Calculated properties

Within r2SCAN, Y2Ge3 (#71) is found to have a formation energy of -0.81 eV/atom. BaSb2O6 (#162) was studied in r2SCAN, where its hole mass in the heaviest direction equals 5.12 mₑ, its holes' distance to the next band at their edge equals 0.22 eV, its electrons' least distance to the next band, among the states near their edge equals 2.71 eV, its holes' least distance to the next band, among the states near their edge equals 0.01 eV, its distance from the electrons' edge to the other spin's equals 0.00 eV and its distance from the holes' edge to the other spin's equals 0.00 eV. Within r2SCAN, half-Heusler LiGaSn (#216) is found to have a volume of 21.1 Å³/atom. KBeB2N3 (#63) (temperature: 300, bands: hse06, carriers: holes, doping: 19) was studied in r2SCAN's bands fitted to HSE06's (with spin-orbit coupling), where its band gap of the bands used, in HSE06 with spin-orbit coupling equals 2.91 eV. BaHg7Te (#139) (spin-restricted) was studied in r2SCAN+rVV10, where its density equals 10.16 g/cm³, its cohesive energy equals 1.50 eV/atom and its states at Fermi level equals 0.142 per eV per atom. Within PBEsol, Reuss's bound at 300 K, B2 LaMg (Pm-3m) is found to have a Reuss bulk modulus at 300 K by PBEsol of 34.8 GPa. Within r2SCAN, MoAlP (#107) is found to have a magnetic moment of 0.00 μB/atom. Within PBE, Nb2RuH2 (#139) is found to have a density of 8.92 g/cm³, an energy above competing phases of 45 meV/atom, a cohesive energy of 5.23 eV/atom and a states at Fermi level of 0.87 per eV per atom. Within r2SCAN+D4, Pt2TeBr2 (#119) is found to have a density of 8.40 g/cm³ and an energy above competing phases of 25 meV/atom. Within r2SCAN, Y2PdGe3 (#191) is found to have a magnetic moment of 0.00 μB/atom. Rb2GaCrI6 (#2) was studied in r2SCAN, where its formation energy equals -1.00 eV/atom. As measured, CsI (Pm-3m) has a band gap of 6.1 eV (CsCl type). Within HSE06, CsCl-type CsI (#221) is found to have a calculated band gap of 4.96 eV. Pb2Al2O5 (#15) was studied in r2SCAN, where its electronic permittivity equals 3.98, its lowest optical vibration at Γ equals 39 cm⁻¹ and its highest vibration at Γ, with the longitudinal shift equals 949 cm⁻¹. cuprostibite (Cu2Sb) was studied in phonons alone in PBEsol, at 300 K, where its mean free path of electrons at 300 K equals 12.8 nm. ThCuBi (#194) was studied in r2SCAN+rVV10, where its volume equals 24.3 Å³/atom. Tc2Pt (#166) was studied in anisotropic Eliashberg theory in PBEsol, where its superconducting temperature by anisotropic Eliashberg theory equals 0.4 K.